1. MgZnSn2O6 (R3): MACE-MPA-0 (machine-learned potential) Voigt–Reuss–Hill shear modulus 57.71 GPa, Young's modulus (Voigt–Reuss–Hill average) 153.1 GPa, elastic constant C11 269.2 GPa, elastic constant C12 125.2 GPa, elastic constant C13 84.11 GPa, elastic constant C33 215.7 GPa
2. ZnCuIr4Sn4 (C2/m): SevenNet-l3i5 (machine-learned potential) Voigt–Reuss–Hill shear modulus 30.06 GPa, Young's modulus (Voigt–Reuss–Hill average) 83.95 GPa, maximum zone-centre phonon frequency ω_max of the modelled cell 194.0 1/cm, energy relative to the composition-weighted average of ZnIr₂Sn₂ and CuIr₂Sn₂ in their P-3m1 forms 1.024 meV per atom, Poisson's ratio (Hill) 0.396, longitudinal wave velocity of the polycrystalline aggregate 3.775 km/s
3. monoclinic Zn₂Si₂PSb₃ (C2, no. 5): MACE-MPA-0 (machine-learned potential) Voigt–Reuss–Hill shear modulus 22.84 GPa, Young's modulus (Voigt–Reuss–Hill average) 60.47 GPa, Poisson's ratio (Hill) 0.324, longitudinal wave velocity of the polycrystalline aggregate 4.312 km/s, transverse elastic wave velocity in the polycrystal 2.201 km/s, Debye temperature from elastic wave velocities 248.9 K
4. orthorhombic Sc₃HfAl₂Rh₆ (Immm, no. 71): SevenNet-l3i5 (machine-learned potential) Voigt–Reuss–Hill shear modulus 28.03 GPa, Young's modulus (Voigt–Reuss–Hill average) 79.66 GPa, maximum zone-centre phonon frequency ω_max of the modelled cell 259.4 1/cm, energy relative to the composition-weighted average of ScHfRh₂ and ScAlRh₂ in their Fm-3m forms 23.13 meV per atom, Poisson's ratio (Hill) 0.421, longitudinal wave velocity of the polycrystalline aggregate 4.906 km/s
5. triclinic Cu₃AgGe₂S₄Te₂ (P1, no. 1): MACE-MPA-0 (machine-learned potential) Voigt–Reuss–Hill shear modulus 18.39 GPa, Young's modulus (Voigt–Reuss–Hill average) 49.10 GPa, maximum zone-centre phonon frequency ω_max of the modelled cell 314.8 1/cm, energy relative to the composition-weighted average of Ag₂GeS₂Te and Cu₂GeS₂Te in their Imm2 forms 3.408 meV per atom, Poisson's ratio (Hill) 0.335, longitudinal wave velocity of the polycrystalline aggregate 3.822 km/s
6. trigonal Hf₆C (P-31m, no. 162): PET-MAD-S 1.6 (machine-learned potential) Voigt–Reuss–Hill shear modulus 69.56 GPa, Young's modulus (Voigt–Reuss–Hill average) 169.8 GPa, elastic constant C11 198.4 GPa, elastic constant C12 56.12 GPa, elastic constant C13 44.50 GPa, elastic constant C33 223.6 GPa
7. trigonal CsKHgF₆ (P3m1, no. 156): PET-MAD-S 1.6 (machine-learned potential) Voigt–Reuss–Hill shear modulus 11.94 GPa, Young's modulus (Voigt–Reuss–Hill average) 31.55 GPa, elastic constant C11 50.22 GPa, elastic constant C12 28.25 GPa, elastic constant C13 19.80 GPa, elastic constant C33 35.90 GPa
8. monoclinic AlBP₂ (Cm, no. 8): PET-OMAD-S (machine-learned potential) Voigt–Reuss–Hill shear modulus 68.71 GPa, Young's modulus (Voigt–Reuss–Hill average) 170.5 GPa, maximum zone-centre phonon frequency ω_max of the modelled cell 690.6 1/cm, energy relative to the composition-weighted average of BP and AlP in their P63mc forms 241.8 meV per atom, Poisson's ratio (Hill) 0.241, theoretical Vickers hardness (Hv, empirical model) 10.38 GPa
9. monoclinic Hg₂Zn₂Se₃Te (Pm, no. 6): PET-OMAD-S (machine-learned potential) Voigt–Reuss–Hill shear modulus 17.87 GPa, Young's modulus (Voigt–Reuss–Hill average) 48.07 GPa, Poisson's ratio (Hill) 0.345, longitudinal wave velocity of the polycrystalline aggregate 3.298 km/s, transverse elastic wave velocity in the polycrystal 1.605 km/s, Debye temperature from elastic wave velocities 179.4 K
10. cubic LiHfRhPb (F-43m, no. 216): PET-MAD-S 1.6 (machine-learned potential) Voigt–Reuss–Hill shear modulus 40.20 GPa, Young's modulus (Voigt–Reuss–Hill average) 108.4 GPa, elastic constant C11 150.1 GPa, elastic constant C12 103.0 GPa, elastic constant C44 57.54 GPa, Poisson's ratio (Hill) 0.348
11. monoclinic Cu₂HgSiSTe₂Se (Cm, no. 8): PBEsol Voigt–Reuss–Hill shear modulus 22.94 GPa, Young's modulus (Voigt–Reuss–Hill average) 61.18 GPa, maximum zone-centre phonon frequency ω_max of the modelled cell 440.4 1/cm, energy relative to the composition-weighted average of Cu₂HgSiSSe₃ and Cu₂HgSiSTe₃ in their Cm forms 15.56 meV per atom, Poisson's ratio (Hill) 0.333, longitudinal wave velocity of the polycrystalline aggregate 3.813 km/s
12. tetragonal NaAgCdSiO₄ (I-4, no. 82): SevenNet-l3i5 (machine-learned potential) Voigt–Reuss–Hill shear modulus 23.22 GPa, Young's modulus (Voigt–Reuss–Hill average) 63.80 GPa, elastic constant C11 111.1 GPa, elastic constant C12 84.34 GPa, elastic constant C13 64.90 GPa, elastic constant C33 111.6 GPa
13. Mo3AlCN (P-3m1): PET-OMAD-S (machine-learned potential) (remark: doubtful: it relaxed to a cell whose proportions differ from the given one's by over 8%) Voigt–Reuss–Hill shear modulus 72.24 GPa, Young's modulus (Voigt–Reuss–Hill average) 194.6 GPa, elastic constant C11 263.5 GPa, elastic constant C12 146.2 GPa, elastic constant C13 206.9 GPa, elastic constant C33 325.8 GPa
14. Nb3Mo3PtAl (R3): PBEsol Voigt–Reuss–Hill shear modulus 92.64 GPa, Young's modulus (Voigt–Reuss–Hill average) 244.6 GPa, elastic constant C11 341.6 GPa, elastic constant C12 158.8 GPa, elastic constant C13 177.7 GPa, elastic constant C33 331.5 GPa
15. triclinic BaPtTe₆ (P-1, no. 2): SevenNet-l3i5 (machine-learned potential) Voigt–Reuss–Hill shear modulus 3.95 GPa, Young's modulus (Voigt–Reuss–Hill average) 10.26 GPa, Poisson's ratio (Hill) 0.299, longitudinal wave velocity of the polycrystalline aggregate 1.627 km/s, transverse elastic wave velocity in the polycrystal 0.871 km/s, Debye temperature from elastic wave velocities 82.14 K
16. rhombohedral CsRbHCl (R3m, no. 160): LDA Voigt–Reuss–Hill shear modulus 8.31 GPa, Young's modulus (Voigt–Reuss–Hill average) 21.14 GPa, elastic constant C11 24.56 GPa, elastic constant C12 8.94 GPa, elastic constant C13 12.10 GPa
17. cubic Ag₃VTe₄ (P-43m, no. 215): vdW-DF Voigt–Reuss–Hill shear modulus 5.77 GPa, Young's modulus (Voigt–Reuss–Hill average) 15.63 GPa, elastic constant C11 28.36 GPa, elastic constant C12 12.79 GPa, elastic constant C44 4.71 GPa
18. Ti2TaWN2 (P4mm): PET-MAD-S 1.6 (machine-learned potential) Voigt–Reuss–Hill shear modulus 81.98 GPa, Young's modulus (Voigt–Reuss–Hill average) 215.1 GPa, elastic constant C11 347.3 GPa, elastic constant C12 203.2 GPa, elastic constant C13 166.4 GPa, elastic constant C33 166.7 GPa
19. trigonal B₃PAsSb (P3m1, no. 156): PET-MAD-S 1.6 (machine-learned potential) Voigt–Reuss–Hill shear modulus 110.1 GPa, Young's modulus (Voigt–Reuss–Hill average) 259.6 GPa, elastic constant C11 290.4 GPa, elastic constant C12 62.98 GPa, elastic constant C13 44.23 GPa, elastic constant C33 329.3 GPa
20. orthorhombic SnSi₅C₆ (Pmm2, no. 25): PET-OMAD-S (machine-learned potential) Voigt–Reuss–Hill shear modulus 147.8 GPa, Young's modulus (Voigt–Reuss–Hill average) 354.5 GPa, Poisson's ratio (Hill) 0.199, theoretical Vickers hardness (Hv, empirical model) 22.32 GPa, longitudinal wave velocity of the polycrystalline aggregate 9.782 km/s, transverse elastic wave velocity in the polycrystal 5.995 km/s
21. cubic Mg₇Zn (Fm-3m, no. 225): PET-MAD-S 1.6 (machine-learned potential) Voigt–Reuss–Hill shear modulus 16.54 GPa, Young's modulus (Voigt–Reuss–Hill average) 43.60 GPa, elastic constant C11 49.38 GPa, elastic constant C12 35.14 GPa, elastic constant C44 28.76 GPa, Poisson's ratio (Hill) 0.318
22. rhombohedral In₂PSb (R3m, no. 160): HSE06 Voigt–Reuss–Hill shear modulus 27.51 GPa, Young's modulus (Voigt–Reuss–Hill average) 70.43 GPa, elastic constant C11 93.74 GPa, elastic constant C12 34.17 GPa, elastic constant C13 29.91 GPa, elastic constant C33 105.7 GPa
23. monoclinic ScPS₂ (Cm, no. 8): PET-MAD-S 1.6 (machine-learned potential) Voigt–Reuss–Hill shear modulus 13.99 GPa, Young's modulus (Voigt–Reuss–Hill average) 35.37 GPa, Poisson's ratio (Hill) 0.264, longitudinal wave velocity of the polycrystalline aggregate 4.222 km/s, transverse elastic wave velocity in the polycrystal 2.391 km/s, Debye temperature from elastic wave velocities 275.4 K
24. monoclinic K₂CdGeS₄ (C2, no. 5): PET-OMAD-S+D3(BJ) (machine-learned potential) Voigt–Reuss–Hill shear modulus 12.02 GPa, Young's modulus (Voigt–Reuss–Hill average) 31.49 GPa, Poisson's ratio (Hill) 0.310, longitudinal wave velocity of the polycrystalline aggregate 3.631 km/s, transverse elastic wave velocity in the polycrystal 1.904 km/s, Debye temperature from elastic wave velocities 218.3 K
25. Rb3TeO3F3 (R3): PBEsol Voigt–Reuss–Hill shear modulus 13.50 GPa, Young's modulus (Voigt–Reuss–Hill average) 35.52 GPa, elastic constant C11 54.89 GPa, elastic constant C12 28.57 GPa, elastic constant C13 24.11 GPa
26. BaCaNi (P21/m): GAM Voigt–Reuss–Hill shear modulus 5.78 GPa, Young's modulus (Voigt–Reuss–Hill average) 15.76 GPa, Poisson's ratio (Hill) 0.364, longitudinal wave velocity of the polycrystalline aggregate 2.734 km/s, transverse elastic wave velocity in the polycrystal 1.265 km/s, Debye temperature from elastic wave velocities 128.2 K
27. tetragonal GaAsS₄ (I-4, no. 82): PBEsol Voigt–Reuss–Hill shear modulus 13.66 GPa, Young's modulus (Voigt–Reuss–Hill average) 33.39 GPa, elastic constant C11 36.67 GPa, elastic constant C12 0.14 GPa, elastic constant C13 22.00 GPa
28. BaCaCu2AsP (C2/m): MACE-MPA-0 (machine-learned potential) Voigt–Reuss–Hill shear modulus 38.01 GPa, Young's modulus (Voigt–Reuss–Hill average) 93.31 GPa, Poisson's ratio (Hill) 0.227, longitudinal wave velocity of the polycrystalline aggregate 4.553 km/s, transverse elastic wave velocity in the polycrystal 2.705 km/s, Debye temperature from elastic wave velocities 318.9 K
29. tetragonal MoSiSb (I4mm, no. 107): PET-OMAD-S (machine-learned potential) Voigt–Reuss–Hill shear modulus 82.65 GPa, Young's modulus (Voigt–Reuss–Hill average) 209.0 GPa, elastic constant C11 254.0 GPa, elastic constant C12 106.8 GPa, elastic constant C13 95.94 GPa, elastic constant C33 226.7 GPa
30. tetragonal MgCu₂SiSe₄ (I-42m, no. 121): PET-OMat-S (machine-learned potential) Voigt–Reuss–Hill shear modulus 24.60 GPa, Young's modulus (Voigt–Reuss–Hill average) 65.03 GPa, elastic constant C11 84.38 GPa, elastic constant C12 52.86 GPa, elastic constant C13 49.21 GPa, elastic constant C33 76.95 GPa
31. monoclinic Cu₂ZnGeS₃Te (Cm, no. 8): SevenNet-l3i5+D3(BJ) (machine-learned potential) Voigt–Reuss–Hill shear modulus 21.25 GPa, Young's modulus (Voigt–Reuss–Hill average) 57.88 GPa, Poisson's ratio (Hill) 0.362, longitudinal wave velocity of the polycrystalline aggregate 4.410 km/s, transverse elastic wave velocity in the polycrystal 2.052 km/s, Debye temperature from elastic wave velocities 253.0 K
32. monoclinic Al₄NPAs₂ (Pm, no. 6): PBEsol Voigt–Reuss–Hill shear modulus 45.11 GPa, Young's modulus (Voigt–Reuss–Hill average) 116.0 GPa, Poisson's ratio (Hill) 0.286, theoretical Vickers hardness (Hv, empirical model) 6.811 GPa, longitudinal wave velocity of the polycrystalline aggregate 6.647 km/s, transverse elastic wave velocity in the polycrystal 3.640 km/s